DFT results

r2SCAN+D3(BJ) gives an atomically thin sheet of monoclinic SiSSe (P21/c, no. 14) (1 layer) an E_vac − E_CBM of 3.18 eV.

BEEF-vdW predicts that a neutral rhodium-on-germanium antisite (Rh_Ge) (4-fold site) in tetragonal lanthanum rhodium zinc germanide La2Rh4ZnGe3 (P-4m2, no. 115) (30-atom cell) has a density of states within about 0.4 eV of the Fermi energy of 0.598 states/eV per atom.

PBEsol gives a (010) film of TaW2Mo (about 11 Å thick (on the ordered crystal's own axes), with Ti for the outermost Mo) an E_vac − E_F of 4.77 eV.

HSE06 gives a (010) slab of monoclinic Ag3Zn3Al2 intermetallic (C2/m, no. 12) (9.1 Å film) a calculated energy gap of 0.00 eV.

LDA gives a (110) slab of tetragonal Hf5MnRh4 intermetallic (P4/mmm, no. 123) (9.0 Å film) (remark: doubtful: it includes the strain energy of another functional's geometry) a surface energy per unit area of 2.25 J m⁻².

HSE06 predicts that a neutral Sn vacancy in MgGaSnN3 (Cc) (36-atom cell, from the pure elements) has a formation energy of 7.62 eV.

PBEsol predicts that orthorhombic Ru5Ir6Co intermetallic (Immm, no. 71) has a density of states within about 0.4 eV of the Fermi energy of 1.002 states/eV per atom, a spin polarisation of the electronic states near the Fermi level of -1.15 %, a polycrystalline shear modulus in the Voigt-Reuss-Hill approximation of 234.9 GPa, a modulus of elasticity (Hill average) of 575.8 GPa, a max. atomic spin moment m_s of 0.473 μ_B and a Voigt-Reuss-Hill Poisson ratio ν_VRH of 0.226.

SOGGA gives a (10-10) slab of hexagonal calcium rhodium indium germanide Ca3RhIn3Ge2 (P-62m, no. 189) (19.0 Å film) an E_vac − E_F of 3.14 eV.